First-principles data

MoWNb2 (space group Fm-3m) by r2SCAN => density of electronic states g(E) within roughly 0.2 eV on either side of the Fermi level 0.584 states/eV per atom, mean magnitude of the group velocity on the Fermi surface 8.079 10⁵ m/s
CrTi2SiC4 (space group P3m1) by r2SCAN => formation energy from the elements -0.14 eV atom⁻¹
PtSiO3 (space group C2/m) by PBEsol => average electron effective mass 1.18 m0
1T-HfSe2, uniaxial strain ∥ [11-20]: -1.6% by HSE06+D3(BJ) => V/N 23.2 A^3/atom
TiBaP2S8 (space group P-3), (0001) in-plane biaxial strain of +3% by r2SCAN+D3(BJ)-ATM (remark: doubtful) => average high-frequency dielectric constant 8.671, polarization-averaged long-wavelength refractive index 2.945
PtTiSi (space group F-43m), (110) in-plane biaxial strain of +3% by PBEsol => V/N 17.1 A^3/atom
MgZr3N (space group Pm-3m) by vdW-DF => formation energy from the elements -0.80 eV atom⁻¹
Al8AuPt3 (space group Pm-3m) by PBEsol => formation energy from the elements -0.78 eV atom⁻¹